According to r2SCAN+rVV10 with HSE06 band edges, a substitutional gold impurity at the molybdenum site (Au_Mo) in molybdite (MoO₃) (in the growth that favours it most, with chemical potentials relative to the elements of 0 eV for Au and -4.98 eV for Mo) (remark: not checked against measurements) has a defect formation energy of the +1 charge state for EF at the valence band edge of 4.48 eV, a defect formation energy of the 0 charge state for EF at the valence band edge of 5.53 eV, a defect formation energy of the -1 charge state for EF at the valence band edge of 7.84 eV, a defect formation energy of the -2 charge state for EF at the valence band edge of 10.77 eV, a defect formation energy of the -3 charge state for EF at the valence band edge of 12.53 eV and a defect formation energy of the -4 charge state for EF at the valence band edge of 15.49 eV.
At the LAK on r2SCAN geometries level, an O atom (bonded to 2 In and 2 Zn; 3.35 Å from the defect) at an O vacancy (charge +2; the missing O was bonded to 1 In, 1 Ga and 1 Zn; nearest metals Ga at 2.2 Å, In at 2.5 Å, Zn at 2.6 Å, In at 3.1 Å and Ga at 3.5 Å) in amorphous InGaZnO_x (In/Ga/Zn molar ratio 3/2/1) (remark: such values missed their lab check; a learned potential made the glass; the sign means little, as η is near 1) shows an oxygen-17 quadrupolar coupling C_Q of 2.76 MHz.
According to DFT-r2SCAN, a Ga atom (bonded to 4 O; 2.65 Å from the defect) at an O vacancy with one H 3.0 Å away (charge -1; as H on metal; the missing O was bonded to 3 Ga; the metals nearest to the vacant site are Ga at 1.0 Å, Ga at 1.8 Å, Ga at 2.5 Å, Ga at 3.0 Å and Ga at 3.2 Å) in Ga₂O₃ with an amorphous structure (remark: not checked against measurements; a learned potential made the glass; metals trap two of the electrons; includes a lasting rearrangement of the glass; without the cell's charged background, about 0.2 eV higher per unit of positive charge; with the core hole its sign may differ) has an initial-state Ga 1s core-level binding energy shift relative to the Ga average in the defect-free film of -0.17 eV and a Ga 1s BE shift (initial state only, same atom, defective minus pristine) of -0.12 eV.
According to RPBE ΔSCF on r2SCAN+rVV10 geometries, a Cl atom (in Cl3Ti; bonded to Ti, and to 2 W of the surface) of the adsorbed product of the step TiCl4 → TiCl3* + Cl* on O(2×1)/W(110) with threefold-hollow adsorption at θ_O = 0.5 (coverage 0.88 per nm²) (remark: not checked against measurements; the product may have lower forms) has a Cl 2p3/2 binding energy shift relative to Cl bonded to Ti in gas-phase TiCl₄ (work function of the adsorbate-free surface added) of -2.15 eV.
At the transition-state theory on r2SCAN+rVV10 level, one NH3 molecule in amorphous As2Se3 (at one cell's bottleneck, centred 2.09 Å from the nearest atom of the undisturbed glass, closest contact N to As 2.48 Å) (remark: not checked against measurements; a learned potential made the glass; may hold only below about 10^4 Pa; a lower path may be missing; uncertain by an order of magnitude or more; a real film may be far more permeable) shows a log_10 of the 25 °C dilute-gas permeability through that cell, expressed in mol s⁻¹ m⁻¹ Pa⁻¹ of -18.8.
According to G0W0@ωB97X-D3(BJ)//ωB97X-D3(BJ), gaseous Si(vinyl)F (name: fluoro(vinyl)silicon) has an ionisation energy of occupied level 7, counted from the highest, degenerate levels grouped of 16.6 eV, an ionisation energy of occupied level 8, counted from the highest, degenerate levels grouped of 18.0 eV and an ionisation energy of occupied level 9, counted from the highest, degenerate levels grouped of 19.7 eV.
At the G0W0@ωB97X-D3(BJ)//ωB97X-D3(BJ) level, gaseous MoCl5(NiPr2) (name: pentachloro(diisopropylamido)molybdenum) (remark: not checked against measurements; spin-contaminated) shows an ionisation energy of occupied level 19, counted from the highest, degenerate levels grouped of 14.0 eV, an ionisation energy of occupied level 20, counted from the highest, degenerate levels grouped of 14.3 eV, an ionisation energy of occupied level 21, counted from the highest, degenerate levels grouped of 14.5 eV, an ionisation energy of occupied level 22, counted from the highest, degenerate levels grouped of 14.7 eV, an ionisation energy of occupied level 23, counted from the highest, degenerate levels grouped of 15.3 eV and an ionisation energy of occupied level 24, counted from the highest, degenerate levels grouped of 15.6 eV.
At the ωB97M-V/SMD//B3LYP-D4 level, reaction of Zn(OH)(H₂O)₂-OGa(OH)₂(H₂O) with H2C2O4 in water breaking the Zn-O bond (cluster model of an In, Ga, Zn or Sn oxide such as IGZO or ITO) (3 further explicit waters, etchant at 1 mol/L, a path on which the metal first binds the new group) (remark: this method missed its lab check; the change with temperature is unreliable; the metal has fewer neighbors than in many solids, so may react far more easily than its film; the metal may hold too few waters; ωB97M-V's barriers on metals are below measured ones; forms with a further bridge, which can be much lower, were left out) shows a Gibbs free energy barrier at 80 °C (largest rise from the reactants or any preceding minimum) of 32.7 kJ/mol and a common logarithm of the transition-state theory (TST) rate per bond per second in 1 molar etchant at 80 °C of 8.0.
According to DFT-r2SCAN, a Zn atom (bonded to 4 O; 3.73 Å from the defect) at an O vacancy holding one H (charge +1; as H on metal; the missing O was bonded to 1 Ga and 3 Zn; nearest metals Zn at 1.9 Å, Zn at 1.9 Å, Ga at 2.0 Å, Zn at 2.4 Å and Zn at 3.7 Å) in Ga-Zn-O in the amorphous phase (Ga:Zn at. ratio 1:1) (remark: not checked against measurements; a learned potential made the glass; without the cell's charged background, about 0.2 eV higher per unit of positive charge; with the core hole its sign may differ) has an initial-state Zn 1s core-level binding energy shift relative to the Zn average in the defect-free film of -0.17 eV and a Zn 1s BE shift (initial state only, same atom, defective minus pristine) of 0.05 eV.
According to RPBE//rev-vdW-DF2, ring fragment cyclo[C(CH₂CH₃)CH₂CH₂CH₂CH] adsorbed on the Al-terminated Ni₂Al₃(10-11) facet (remark: the same calculation in rev-vdW-DF2 missed its lab check) has an adsorption energy ΔE_ads (exothermic negative) of -0.39 eV and a ΔEf [CH₄(g)/H₂(g) reference] of 6.41 eV.
At the DFT-PBEsol level, the band of the antisymmetric C-H stretch of CH3 bonded to Si (6 modes per cell) at the reacting site after the step O-H* + SiMe3(NMe2) → O-SiMe3* + HNMe2 on α-quartz SiO₂(0001) with 9.7 geminal silanols per nm² (1.4 nm² cell) (remark: not checked against measurements; the product may have lower forms) shows an out-of-plane IR intensity per cell of 6.1 km/mol.
At the DFT-PBEsol level, ZrN (Fm-3m, #225) (in biaxial tension in (111), equal strains in the plane, free along its normal) (remark: past the first instability in r2SCAN) shows an in-plane Cauchy stress (σ1 + σ2)/2 under 19% biaxial strain of 42.6 GPa and an in-plane Cauchy stress (σ1 + σ2)/2 under 20% biaxial strain of -1.49 GPa.